DFT-r2SCAN run on polar orthorhombic Hf0.5Zr0.5O2 (space group 29) with a cation-site Ti fraction of 6.25%, stress-free, one quasi-random Hf15Zr15Ti2O64 cell, uniform polarization reversal through the tetragonal structure (remark: the same calculation in r2SCAN+rVV10 missed its lab check; real films switch at far lower fields) finished: ideal coercive field from the steepest point of the switching energy profile, forward = 11.5 MV/cm, intrinsic switching field from the maximum slope of the energy path, backward = 13.4 MV/cm
rev-vdW-DF2 run on reaction Rh(MeCp)(chd)* + H* → Rh(chd)* + MeCpH* on Rh(111), MeCpH: 1-methylcyclopentadiene, chd: 1,3-cyclohexadiene (remark: the saddle is only one stage's, and another may be higher; DFT didn't follow the whole path; the saddle is mainly another motion than the bond's breaking) finished: Rh-C separation at the saddle point for the dissociating bond = 2.20 Å, carbon-hydrogen distance in the activated complex (bond being formed) = 1.13 Å, TS imaginary mode frequency with a frozen slab (absolute value) = 88 cm-1, Q_ads^TS (Bader, net) = 0.18 e, zero-point energy contribution to the forward activation barrier = 0.07 eV
HSE06 on r²SCAN+rVV10 geometries run on polar Pca2₁ Hf0.5Zr0.5O2 containing Pb on 3.12% of cation sites together with compensating O-site vacancies on 1.56% of O sites, stress-free, one quasi-random Zr16Hf15PbO63 cell, uniform polarization reversal through the tetragonal structure finished: calculated Eg (at the transition state) = 4.13 eV
r²SCAN with a full core hole run on low-density non-crystalline InGaZnO4 (mass density 4.75 g/cm³), O atom (neighbours Zn at 1.97 Å (which has 4 O), In at 2.03 Å (4 O), In at 2.15 Å (6 O)), defect-free, quenched sample 3, 1 eV broadening, energy scale calibrated to ZnO's measured peak (remark: not checked against measurements; a learned potential made the glass) finished: oxygen K-edge photoabsorption cross section at peak 1 of 3 = 0.83 Mb, cross section at the 2nd of 3 maxima in the O K-edge NEXAFS = 0.79 Mb, σ_abs at the 3rd of 3 O K-edge peaks = 0.37 Mb
r²SCAN + Landauer transport run on bcc-Mo(110)/2-monolayer bcc-Ta(110)/bcc-Mo(110) stack, listed from the bottom up, strained by up to 3.1%, close-packed rows parallel (remark: this method missed its lab check on sharp joins of pure metals; an idealized interface) finished: RA product = 0.779 fΩ m², mean electron reflectivity = 46.8 %, ballistic Landauer conductance per unit area = 0.6000 ×10¹⁵ S/m²
DFT-r2SCAN run on amorphous InGaZnO_x (In/Ga/Zn molar ratio 1/1/2), O atom (bonded to 1 Ga and 2 Zn; 2.00 Å from the defect) at an O vacancy holding two H (charge +2; as one H on metal and a hydroxyl; the missing O was bonded to 3 In and 1 Zn; nearest metals Zn at 1.9 Å, In at 2.0 Å, In at 2.3 Å, In at 2.9 Å and Zn at 3.7 Å) (remark: such values missed their lab check; a learned potential made the glass) finished: ¹⁷O quadrupole coupling C_Q (eQV_zz/h) = -4.08 MHz, quadrupole asymmetry parameter η = 0.71
vdW-DF2 run on AlMe2(OiPr) adsorbed on bare Mo(110), coverage 0.89 per nm², intact (remark: at best metastable, as a reacted form is lower in r2SCAN+rVV10) finished: shortest O_ads–Mo_surf bond distance = 2.16 Å
r²SCAN+rVV10 run on Lu-doped wurtzite AlN with Lu on 25% of cation sites, stress-free, one quasi-random Al36Lu12N48 cell finished: average Born dynamical charge of Al transverse to the c axis = 2.61 e, mean c-axis Born effective charge of Al = 2.72 e, average Born dynamical charge of Lu transverse to the c axis = 2.85 e, mean c-axis Born effective charge of Lu = 3.17 e, average Born dynamical charge of N transverse to the c axis = -2.67 e, mean c-axis Born effective charge of N = -2.83 e